Calculated properties

crystal; case; functional; E_f(defect) at E_F = (E_V + E_C)/2 for the most favorable chemical potentials [eV]
wurtzite SiC; Rh-on-Si substitution; the study of a defect (r2SCAN, against HSE06's band edges); 4.82